amorphous form of InGaZnO4, O atom (bonded to 1 In, 1 Ga and 2 Zn; 3.17 Å from the defect) at an O vacancy holding one H (charge -1; as H on metal; the missing O was bonded to 1 In, 1 Ga and 1 Zn; nearest metals Ga at 1.4 Å, In at 1.7 Å, Zn at 2.2 Å, Zn at 3.3 Å and In at 3.5 Å) by r²SCAN (remark: such values missed their lab check; a learned potential made the glass; metals trap two of the electrons, and in HSE06 such forms are almost never as stable as charge +1) → ¹⁷O quadrupole coupling C_Q (eQV_zz/h) 3.29 MHz, quadrupole asymmetry parameter η 0.56
a-InZnO (In:Zn = 1:3), O atom (bonded to 2 In and 2 Zn; to 3 In and 2 Zn without the defect; 3.57 Å from the defect) at interstitial H (charge -1; as a hydroxyl; nearest metals Zn at 2.4 Å, Zn at 2.4 Å, In at 2.5 Å, In at 2.6 Å and Zn at 3.4 Å) by LAK on r²SCAN geometries (remark: such values missed their lab check; a learned potential made the glass; it may ionize in a larger cell; metals trap two of the electrons, and in HSE06 such forms are almost never as stable as charge +1) → ¹⁷O quadrupole coupling C_Q (eQV_zz/h) 1.25 MHz